Simulation summary

(2×1)-reconstructed Si(100) surface with each dimer atom capped by a single H, band of the twist of CH2 bonded to C and N (3 modes per cell) at the reacting site after the step Si-H* + Hf(NEtMe)4 → Si-Hf(NEtMe)3* + HNEtMe, cell area 1.2 nm² / r2SCAN+rVV10 (remark: not checked against measurements; this method's intensities are noisy on Si and Ge, and weak ones by twofold or more; the product may have lower forms) / surface-normal component of the infrared intensity per cell: 2.2 km/mol
hydroxylated α-cristobalite SiO2(101) (single silanols, 4.9 OH/nm²), band of the skeletal bend at CH bonded to two C and Hf (the lower in wavenumber of 2 such; 2 modes per cell) at the reacting site after the step O-H* + HfCp(NMe2)3 → O-Hf(C5H5)(NMe2)2* + HNMe2, cell area 1.6 nm² / rev-vdW-DF2 (remark: not checked against measurements; the product may have lower forms) / surface-normal component of the infrared intensity per cell: 0.3 km/mol